First-principles data

## Mg4ZnO5 [I4/m, tetragonal]
r2SCAN, without spin-orbit coupling, over all directions results
electron effective mass: 0.36 m_0